Computed values

hexagonal germania, F_{O}, under the most favorable growth conditions for the defect / r2SCAN with HSE06 band edges / midgap formation energy: 0.15 eV